{"formula": "Cu(111) without adsorbates", "case": "one impact of a neutral 50 eV Ar atom, incident at 30° from the normal, on a line that passes 0.53 Å from Cu at the top and 1.92 Å from Cu at the top, slab at 0 K, depths below the host's highest atom, negative above it", "xc": "r²SCAN molecular dynamics", "remark": "one trajectory, not a mean", "kinetic energy of the target slab 0.8 fs into the simulation [eV]": 0.00, "kinetic energy of the target slab 5 fs into the simulation [eV]": 0.00, "kinetic energy of the target slab 9.2 fs into the simulation [eV]": 0.00, "kinetic energy of the target slab 13.4 fs into the simulation [eV]": 0.00, "kinetic energy of the target slab 17.6 fs into the simulation [eV]": 0.02, "kinetic energy of the target slab 22.1 fs into the simulation [eV]": 0.64}
{"formula": "trigonal Al3Ni2", "sg": "P-3m1", "case": "Re dissolved, rich limits set by the pure elements or spontaneous vacancies, ignoring other compounds", "xc": "r2SCAN", "remark": "this method missed its lab check; this route is in doubt", "equilibrium activation energy for diffusion by the Al vacancy mechanism, relative to its most stable site (Ni-rich limit) [eV]": 3.26, "Al-rich equilibrium activation enthalpy of diffusion via V_Al, with its most stable site as the zero of energy [eV]": 6.16}
{"formula": "gas-phase dissociative ionization e⁻ + Cr(CO)4(NCMe) → Cr(CO)3(NCMe) + CO⁺ + 2 e⁻", "case": "NCMe: acetonitrile", "xc": "r²SCAN-D4//ωB97X-D3(BJ)", "remark": "not checked against measurements", "thermochemical threshold at 0 K [eV]": 15.27}
{"formula": "β-Ga2O3", "sg": "C2/m", "case": "Mg on Ga's site next to Sn on Ga's site, charge +1, spin 1/2, on the Ga site with 6 O at a mean 2.00 Å and the Ga site with 6 O at a mean 2.00 Å, about C1 symmetry, nucleus: O with 2 Ga at 1.81 to 1.82 Å and 1 Mg at 1.98 Å, 2.89 Å from the atom with the most spin", "xc": "HSE06", "PAW-sphere p spin population of the atom [electrons]": 0.025}
{"formula": "one adsorbed zirconium atom at a step with a triangular microfacet (B type) on the (0001) surface of hafnium", "xc": "transition-state theory on PBEsol", "remark": "the same calculation in r2SCAN+rVV10 missed its lab check on barriers", "rate constant k(25 °C) per path for descent of the step by hopping [s⁻¹]": 4.8e-13, "rate constant k(100 °C) per path for descent of the step by hopping [s⁻¹]": 3.7e-08, "rate constant k(250 °C) per path for descent of the step by hopping [s⁻¹]": 0.014, "rate constant k(400 °C) per path for descent of the step by hopping [s⁻¹]": 17}
{"formula": "subsurface interstitial N under the Si-terminated ZrSi2(021) surface", "case": "axes c < a < b, the most weakly bound atom of an adsorbed layer of 4.9 N atoms/nm² (3 per cell), with the others left on the surface, most stable site up to 2.58 Å deep", "xc": "rev-vdW-DF2", "remark": "this method missed its lab check on pure metals", "energy relative to adsorbed N [eV]": 0.13}
{"formula": "amorphous Ga-Zn oxide (Ga:Zn = 1:1)", "case": "O atom (bonded to 1 Ga and 2 Zn at 1.82 to 1.92 Å), defect-free, quenched sample 5", "xc": "r²SCAN with semicore states", "remark": "such values missed their lab check; a learned potential made the glass", "¹⁷O NMR quadrupolar coupling parameter C_Q [MHz]": 5.27}
{"formula": "amorphous In-Ga-Zn-O (In:Ga:Zn = 2:1:2)", "case": "Zn atom (bonded to 4 O; 2.69 Å from the defect) at an O vacancy holding one H (charge +1; as H on metal; the missing O was bonded to 1 Ga and 3 Zn; nearest metals Zn at 2.0 Å, Zn at 2.2 Å, Ga at 2.3 Å, Zn at 2.7 Å and Zn at 3.3 Å)", "xc": "r2SCAN", "remark": "not checked against measurements; a learned potential made the glass; without the cell's charged background, about 0.2 eV higher per unit of positive charge; with the core hole its sign may differ", "initial-state ΔBE(Zn 1s) vs. the Zn mean in the defect-free film [eV]": 0.69, "initial-state chemical shift of the Zn 1s XPS binding energy from the same atom's defect-free value [eV]": 0.52}
{"formula": "monoclinic hafnia", "sg": "P21/c", "case": "H_i–Sr_Hf center, in its lowest form at each charge", "xc": "DD-r²SCAN", "remark": "not checked against measurements", "charge-state -1 relaxation volume, Fermi level pinned to the valence band edge [Å^3]": 14.0, "V_rel (q = -1, E_F = CBM) [Å^3]": 12.7, "strain derivative of the defect formation energy, dE_f/dε, for biaxial tension in the (001) plane, q = -1, E_F at the VBM [meV/%]": -317, "dE_f/dε (uniaxial stress ∥ [100], tensile ε > 0, q = -1, E_F = E_VBM) [meV/%]": -133}
{"formula": "slab model of the orthorhombic Pca21 ZrO2 (001) surface (free-standing, 6 cation layers)", "case": "polar axis c, 1×2 cell, with 2 × (OH⁻ added on the positive face and H⁺ added on the negative face), doped with 1 Nb for Zr and 1 N for O per 53 Å² cell, dopants in the outermost cation layer at the polarization's positive face", "xc": "r²SCAN+rVV10", "remark": "not checked against measurements; includes a lasting rearrangement of the host; sensitive to the arrangement of H", "change in vacuum-level offset upon doping (positive-polarization face minus negative-polarization face) [eV]": -0.17}
{"formula": "cubic boron arsenide", "sg": "F-43m", "case": "As_B defect, net spin 0 μB at charge +2 and 1 μB at charge +1", "xc": "HSE06", "(+2/+1) charge transition level above the VBM [eV]": 0.84, "(+2/+1) charge transition level below the CBM [eV]": 0.99}
{"formula": "Si(111), with one H on each top Si atom, then modified (added HCl: 5.2 per nm²)", "case": "recoil ejection of SiHCl2 from the surface, kick along the outward normal to the group SiHCl2 as a whole, which has 1 Si-Si bond to the surface and whose Si lies 2.82 Å below the highest atom, 1.15 nm² cell at 0 K", "xc": "r2SCAN", "remark": "Bader's method divides the host's own bonds unreliably", "QTAIM charge of the kicked Si atom prior to the kick [e]": 1.87, "mean partial charge from Bader analysis on the silicon attached to it before momentum transfer [e]": 0.65}